DFT results

compound	system	method	remark	grafting energy per additional molecule between grafting densities of 2.61 and 3.26 nm⁻² (negative = favourable) [eV]	grafting energy per additional molecule between grafting densities of 3.26 and 3.72 nm⁻² (negative = favourable) [eV]
pristine (110) facet of Ta	ordered monolayer of the thiol C6H5F9S (R-SH → RS* + ½ H2, R = 1H,1H,2H,2H-perfluorohexyl)	BEEF-vdW on rev-vdW-DF2 geometries	not checked against measurements; a small difference, which magnifies errors	-3.5	-1.4